bare W(110) versus amorphous Si3N4 with 4.3 NH2 and 4.3 NH per nm², initial uptake of MoCl5 after the inhibitor isopropanol (100 Pa; a full layer wherever it stays), at 10 Pa precursor
functional: transition-state theory on optB88-vdW//r²SCAN+rVV10 (no better than guessing on published processes)
remark: r2SCAN+rVV10 missed its lab check on sticking probabilities; first steps on ideal surfaces, not a film's selectivity; one patch of a glass that a learned potential made; the slab has a lower form; this approach missed its lab check on selectivity; uptake on Si3N4 is rough; uptake on W(110) is rough
lg of the substrate-to-substrate uptake rate ratio, W(110) divided by Si3N4, T = 250 °C: 0.0
lg of the substrate-to-substrate uptake rate ratio, W(110) divided by Si3N4, T = 400 °C: 0.0
lg of the substrate-to-substrate uptake rate ratio, W(110) divided by Si3N4, T = 550 °C: 0.4